DFT results

Calculations on Tl2TiO3 in Pnma with r2SCAN yield an energy of formation of -2.08 eV per atom.